With WC, we obtain for Sc3AlN4 (space group P-43m) a mixing enthalpy with respect to F-43m AlN and F-43m ScN of 65.77 meV per atom.